DFT results

compound, symmetry, functional, result
delafossite AgAlO2, R-3m, hybrid DFT (HSE06), calculated smallest direct gap 4.409 eV
AlIn2AsSb2, "F222, orthorhombic", TPSS, volume 25 Å³/atom